First-principles data

When an In monovacancy (V_In) in ZB indium phosphide (charge 0, spin 1/2, about Cs symmetry, nucleus: P with 3 P at 2.25 Å, part of the defect, 5.2 Å from the atom with the most spin) is calculated with hybrid DFT (HSE06) (remark: a lower, rearranged state exists; the state is in doubt; rough, as it's sensitive to the k-mesh; the isotropic part lacks core polarization), the ³¹P Fermi contact hyperfine constant is 1.65 MHz and the dipolar ³¹P hyperfine coupling T (A∥ = A_iso + 2T) is 0.50 MHz.